Simulation summary

Task: estimate the GGA-PBE result for anatase TiO₂ (No. 141) (+1% uniaxial strain along [110]).
Answer: lowest optical phonon at the zone centre (negative if imaginary) 109.7 cm⁻¹, mean electronic relative permittivity 6.729 and long-wavelength refractive index (mean over directions) 2.594
When unstrained TiO2 (anatase, I41/amd) is measured, the electronic permittivity is 6.25 (single crystal, from square of refractive index) and the refractive index is 2.554 (at 589 nm).

Q: What does GGA-PBE give for WNb2 (P-3m1) (+0.5% biaxial strain in the (0001) plane)?
A: The lowest optical phonon at the zone centre (negative if imaginary) is 141.3 cm⁻¹.